clean Au(111), ordered monolayer of the thiol C11H24S (R-SH → RS* + ½ H2, R = undecyl) | rev-vdW-DF2 (remark: not checked against measurements; without the metal adatoms that real thiolates bind; without the herringbone reconstruction; a small difference, which magnifies errors) | differential reaction energy per molecule from 3.92 to 4.58 molecules/nm² (negative = favorable): -1.5 eV | differential reaction energy per molecule from 4.58 to 5.49 molecules/nm² (negative = favorable): -0.5 eV
Al substituting for Si at the Σ9 (221)[1-10] symmetric tilt grain boundary in fluorite CoSi2, substituting for Si 3.6 Å from the boundary plane, one solute atom per 1.27 nm² | r2SCAN (remark: not checked against measurements) | impurity segregation energy with respect to a substitutional lattice site in bulk CoSi<sub>2</sub> (negative if bound): -0.10 eV
reactant complex of the gas-phase abstraction Ru(C2H5)Cp(CO)2 + CH3 → Ru(CH3CH)Cp(CO)2 + CH4, doublet | ωB97X-D3(BJ) | interatomic distance R(C-H) for the bond cleaved during the reaction: 1.10 Å | MBO of the C–H bond that breaks in the reaction: 0.94 | distance between the C and H atoms that become bonded in the reaction: 2.75 Å | Mayer bond order of the new C–H bond made by the reaction: 0.02
diamond cubic Si (Fd-3m), C on Si's site next to interstitial H, charge 0, spin 1/2, about C3v symmetry, nucleus: Si with 4 Si at 2.35 to 2.37 Å, 3.86 Å from the atom with the most spin, mean of 6 alike | HSE06 (remark: the isotropic part lacks core polarization) | Si-29 contact hyperfine constant: -7.54 MHz | anisotropic part b of the silicon-29 hyperfine interaction (where A∥ = a + 2b): -0.60 MHz